Computed values

## ordered In₀.₄Ga₀.₂Al₀.₄N (F222, #22)
PET-MAD-S 1.6 (machine-learned potential) results
volume: 13 Å³/atom

## La₅Pb₃Sb (P6₃/mcm, #193), V_La⁰ (7-fold site), 36-atom supercell
HSE06 hybrid DFT results
density of states within about 0.4 eV of the Fermi level: 0.525 states/eV per atom

## Ba₂NbN₃ (C2/c, #15), V_Nb⁰, 24 atoms per supercell, pure elements as reference
MS1 results
remark: doubtful: it includes the strain energy of another functional's geometry
formation energy: 10.9 eV

## LaRhSn₂ (Cmcm, #63), (100) surface plane, 6.8 Å thick film
DFT (PBEsol) results
work function: 3.7 eV

## γ-Ti3O5 (C2/c), Si substituting for Ti (site 1 of 2), 1 in 12
MGGAC results
density of states within about 0.4 eV of the Fermi level: 0.557 states/eV per atom

## MnCu₃Al₄ (P4/mmm, #123), (110) surface plane, 4.1 Å thick film
HSE06 hybrid DFT results
net magnetic moment: 0.5 μB/atom

## MoCu (P4/mmm, #123), Nb_Mo, substituted fraction x = 1/16
PET-OMat-S (machine-learned potential) results
substitution energy: -0.2 eV

## ordered Zn₀.₇₅Cd₀.₂₅S₀.₂₅Se₀.₅Te₀.₂₅ (Pm, #6)
DFT (PBEsol) results
volume: 24 Å³/atom

## ZrW2 (P63/mmc)
r2SCAN meta-GGA results
density: 13.71 g/cm³
mean distance to the nearest neighbour: 2.822 Å
lattice constant a: 5.428 Å
lattice constant c: 8.718 Å
mean distance from Zr to its 16 nearest neighbours: 3.198 Å
experiment: ZrW2 (Cu2Mg type, Fd-3m): density = 14.31 g/cm³

## Rh₂B (Pnnm, #58), (001) surface plane, 4.7 Å thick film
DFT (PBEsol) results
density of states within about 0.2 eV of the Fermi level: 1.518 states/eV per atom

## V2ZrCrN4 (Pmmm)
r2SCAN meta-GGA results
density: 6.271 g/cm³
mean distance to the nearest neighbour: 2.107 Å
lattice constant a: 3.045 Å
lattice constant b: 4.383 Å
lattice constant c: 5.975 Å
mean distance from V to its 6 nearest neighbours: 2.153 Å

## LaPd₄P₂ (P4₂/mnm, #136), Te_P, substituted fraction x = 1/8
optB88-vdW results
density of states within about 0.4 eV of the Fermi level: 0.618 states/eV per atom

## Ga₅AlAsSb₅ (P3m1, #156), In_Ga (site 2 of 5), substituted fraction x = 1/15
revPBE0 results
theoretical widest gap near the Fermi level: 0.402 eV
theoretical gap between filled and empty levels: 0.402 eV

## MgPbSe₂ (C2/m, #12), (100) surface plane, 16.2 Å thick film
HSE12 results
ionization energy: 4.8 eV

## GaAl₆N₃P₄ (R3m, #160), V_Al⁰ (site 5 of 6), 42-atom supercell
DFT-LDA results
remark: doubtful
net spin moment of the cell: 0.270 μB
largest spin moment on one atom: 0.048 μB

## ZrTeS₄, Zr_Te⁰ in a sheet, 36-atom supercell
TM results
ionization energy: 6.2 eV

## ordered In₀.₇₅Ga₀.₂₅P₀.₂₅Sb₀.₇₅ (R3m, #160), (11-20) surface plane, 8.8 Å thick film
HSE06 hybrid DFT results
theoretical band gap: 1.4 eV

## SrAu₆Si (R-3m, #166)
DFT (PBEsol) results
density of states within about 0.2 eV of the Fermi level: 0.343 states/eV per atom
shear modulus (Hill average): 11.32 GPa
Young's modulus (Hill average): 32.77 GPa
elastic constant C11: 165.1 GPa
elastic constant C12: 90.35 GPa
elastic constant C13: 79.92 GPa

## CoRu₅Ni₂Cu₆ (Amm2, #38)
r2SCAN meta-GGA results
formation energy: 0.2 eV/atom

## SrPdZn (Pnma)
PET-OMat-S (machine-learned potential) results
formation energy: -0.6 eV/atom

## Y3ZnGa3Ge2 (P-62m)
DFT-LDA results
density of states within about 0.2 eV of the Fermi level: 0.359 states/eV per atom

## Mg4Zn3O7 (R-3m), In substituting for Zn (site 1 of 2), 11.1% In
r2SCAN meta-GGA results
theoretical widest gap near the Fermi level: 2.418 eV
theoretical gap between filled and empty levels: 0.000 eV

## Nb7C3N4 (P-6m2)
DFT (PBEsol) results
elastic constant C33: 807.9 GPa
elastic constant C44: 154.1 GPa
Poisson's ratio (Hill average): 0.253

## ordered AlP₀.₆As₀.₄ (C2, #5), (100) surface plane, 8.8 Å thick film
HISS results
electron affinity: 4.6 eV